Calculated properties

Compound	Functional	Remark	Result
a Σ9(221) grain boundary in Mo with S in hole 1	r2SCAN (VASP, on a learned potential's structure, cutoff ev: 450, mesh ang: 32, semicore: True)	-	segregation energy per defect -2.85 eV; grain-boundary energy γGB 0.77 J/m²
oxygen on a monolayer of Al on Mo(110) at -2.8% strain	PET-MAD (a learned potential)	-	E_ads(O) at 1/4 ML -5.34 eV; oxygen adsorption energy for the coverage step from 1/4 to 1/2 ML -5.07 eV; incremental adsorption energy of O from 1/2 to 1 ML coverage -5.98 eV; O–surface stretching frequency at 1/4 ML 384 cm⁻¹
arsenic dopant replacing silicon at film site 13, next to 6 Ti and 2 Si atoms, in sample 6 of an amorphous Ti0.50Si0.50 contact to silicon	a tunnelling model on HSE06+SOC	-	log base 10 of the area-specific contact resistance in Ω cm² -9.19
chemisorbed oxygen on Ti(0001) dosed at 450 K with 48 L of O2	r2SCAN (VASP)	-	differential O adsorption energy at the final coverage -5.80 eV; average adsorption energy per O atom -6.17 eV
Sn for Si in plane 4 (site 1, with 4 Si as neighbours) at a contact of amorphous Hf0.50Si0.50 on Si, sample 2	r²SCAN	-	dopant-induced volume change 9.16 Å^3; energy retained once the dopant has been removed 0.0011 eV; abs(ΔV) remaining after removal of the dopant 0.021 Å^3
Σ13(510) GB in Mo	r2SCAN (VASP, on a learned potential's structure, cutoff ev: 450, mesh ang: 32, semicore: True)	-	grain-boundary energy γGB 1.962 J/m²
single O hop via Si⁰-Si²⁺-O (Si(001)/SiO2 interface, model B, entry #12, r(Si-Si) = 2.34 Å, θ(Si-O-Si) = 138°)	r2SCAN (VASP, on a learned potential's structure, mesh: 4)	-	formation energy with respect to the atom in crystalline silicon -0.85 eV
oxygen on Y(0001)	the mean of r2SCAN and BEEF-vdW	-	E_ads(O) at 1/4 ML -6.35 eV; oxygen adsorption energy for the coverage step from 1/4 to 1/2 ML -6.36 eV; incremental adsorption energy of O from 1/2 to 1 ML coverage -6.43 eV; Φ(1/4 ML) − Φ(clean) 0.17 eV; O–surface stretching frequency at 1/4 ML 203 cm⁻¹; swap energy of the two topmost layers of the oxygen-covered surface 0.00 eV per atom
H3Si-SiH2CH3 bond activation by insertion of Al(SiH3)	CCSD(T) (PySCF, basis: cc-pV(T+d)Z)	-	insertion TS energy relative to isolated reactants 35.51 kJ/mol
chemisorbed oxygen on Ni(111) dosed at 200 K with 30 L of O2	the mean of r2SCAN and BEEF-vdW	a bulk oxide is more stable	differential O adsorption energy at the final coverage -1.17 eV; average adsorption energy per O atom -1.90 eV
(10-12) grain boundary in ruthenium with sulfur filling interstice 1 and oxygen replacing the host atom at the open site	LDA (SIESTA, on a learned potential's structure, single-ζ)	-	specific resistance AR 1.029 fΩ m²
a Σ13(510) grain boundary in Mo with S in hole 1 and O in hole 2	LDA (VASP, on a learned potential's structure, mesh ang: 32)	-	segregation energy per defect -2.53 eV
nitrogen diffusion via the Si¹⁺–Si¹⁺–O pathway in model B of the SiO2/Si(111) interface (entry 25, d(Si–Si) = 2.36 Å, ∠Si–O–Si = 134°)	r2SCAN (VASP, relaxed, force limit: 0.02)	-	Em 5.51 eV
O2 on the oxygen-precovered (0001) surface of ruthenium (1/2 monolayer, +2% strain)	r2SCAN (our DFT code, free layers: 2, k points: 12, layers: 6)	-	O2 dissociation barrier 0.00 eV; ΔE for dissociative adsorption of O2 -4.04 eV; work function before O2 adsorption 5.77 eV
O/Os(0001) adsorption system	r2SCAN (our DFT code, cutoff ev: 450, free layers: 2, k points: 12, layers: 4)	-	E_ads(O) at 1/4 ML -2.77 eV; Φ(1/4 ML) − Φ(clean) -0.03 eV
a Σ3(111) grain boundary in Cu with S for its roomy atom, in a 4-fold cell	LDA (VASP, on a learned potential's structure, mesh ang: 32)	-	segregation energy per defect 0.0600 eV; grain-boundary energy γGB 0.0700 J/m²
silicon jump along the NH-Si⁴⁺-O linkage in model A of the interface between (001) silicon and SiO2 (NH in place of one oxygen atom, around site 28, Si-O-Si bond angles of 148° and 148°)	PET-MAD (a learned potential)	-	final-state energy relative to the initial state of the hop -0.730 eV; Em 0.62 eV
single B hop via Si⁰-Si²⁺-O (Si(001)/SiO2 interface, model A, entry #34, r(Si-Si) = 2.38 Å, θ(Si-O-Si) = 142°)	HSE06 (CP2K, on relaxed structures, arrangements: 3, auxiliary basis: admm-tz2p)	-	final-state energy relative to the initial state of the hop -0.490 eV
atomic oxygen on the Y monolayer supported on Lu(0001) at a strain of +2%	r2SCAN (our DFT code, four layers)	-	E_ads(O) at 1/4 ML -6.42 eV
O adsorbed on monolayer Pd on Pt(111) after exposure to 3 L of O2 at 350 K	the mean of r2SCAN and BEEF-vdW	a saddle wasn't confirmed	differential O adsorption energy at the final coverage -1.26 eV; average adsorption energy per O atom -1.25 eV
arsenic diffusing by the O-Si⁴⁺-O route where SiO2 meets the Si(111) substrate (interface model A, around site 8, Si-O-Si bridging angles 131° and 117°)	HSE06 (VASP, on relaxed structures, repeats: 2x1x1)	-	formation energy with respect to the atom in crystalline silicon 3.78 eV
gallium impurity occupying germanium site 3 in plane 4, surrounded by 1 Ge and 3 Si, at an amorphous Ti0.50(Si,Ge)0.50 contact on Si0.5Ge0.5 (sample 4)	a tunnelling model on HSE06+SOC	-	log base 10 of the area-specific contact resistance in Ω cm² -9.27
silicon jump along the CH2-Si⁴⁺-O linkage in model A of the interface between (001) silicon and SiO2 (CH2 in place of one oxygen atom, around site 19, Si-O-Si bond angles of 144° and 155°)	HSE06 (CP2K, on relaxed structures, arrangements: 3)	-	final-state energy relative to the initial state of the hop 0.710 eV
oxygen chemisorbed on a one-atom-thick cobalt overlayer on iridium on the (111) face of platinum at -5 percent strain	the mean of r2SCAN and BEEF-vdW	-	E_ads(O) at 1/4 ML -2.57 eV; oxygen adsorption energy for the coverage step from 1/4 to 1/2 ML -2.23 eV; incremental adsorption energy of O from 1/2 to 1 ML coverage -1.47 eV; swap energy of the two topmost layers of the oxygen-covered surface 0.23 eV per atom
O adsorbed on monolayer Pt on Ru(0001) after exposure to 3 L of O2 at 350 K	r2SCAN (VASP)	-	differential O adsorption energy at the final coverage -0.43 eV; average adsorption energy per O atom -0.37 eV
C-decorated Σ7(123) GB in Cu (interstitial position 2)	PET-MAD (a learned potential)	-	segregation energy per defect -0.65 eV; grain-boundary energy γGB 0.49 J/m²; grain boundary expansion 0.367 Å
substitutional carbon impurity at the a-Ti0.50(Si,Ge)0.50-on-Si0.5Ge0.5 contact (sample 17, atomic plane 3, Si site 1, first shell of 3 Ge and 1 Si)	r²SCAN	-	dopant-induced volume change -13.0 Å^3; energy retained once the dopant has been removed -3e-05 eV; abs(ΔV) remaining after removal of the dopant 0.30 Å^3
(20-21) grain boundary in Ru with C at interstitial sites 1 and 2	r2SCAN (our DFT code, on a learned potential's structure, mesh ang: 28, transmission mesh ang: 180)	-	specific resistance AR 0.866 fΩ m²
Σ11(113) GB in Rh with interstitial H at site 1	r²SCAN	-	segregation energy per defect -0.19 eV; grain-boundary energy γGB 0.25 J/m²; grain boundary expansion 0.242 Å; specific resistance AR 0.231 fΩ m²
oxygen on a monolayer of Rh on Os on Ru(0001)	the mean of r2SCAN and BEEF-vdW	-	E_ads(O) at 1/4 ML -1.83 eV; oxygen adsorption energy for the coverage step from 1/4 to 1/2 ML -1.17 eV; incremental adsorption energy of O from 1/2 to 1 ML coverage -0.37 eV; Φ(1/4 ML) − Φ(clean) 0.87 eV; O–surface stretching frequency at 1/4 ML 477 cm⁻¹; swap energy of the two topmost layers of the oxygen-covered surface 0.082 eV per atom
a-Ti0.50Si0.50/Si (contact sample 26, dopant: B_Si, plane 5, site 1, NN: 4 Si)	HSE06 (VASP, unrelaxed, k points: 2)	-	energy change on segregation from the bulk -0.88 eV; ΔSBH for electrons 1.03 eV
boron impurity occupying germanium site 3 in plane 5, surrounded by 1 Ge and 3 Si, at an amorphous Ti0.50(Si,Ge)0.50 contact on Si0.5Ge0.5 (sample 4)	HSE06+SOC	-	energy change on segregation from the bulk -0.47 eV; ΔSBH for electrons 0.800 eV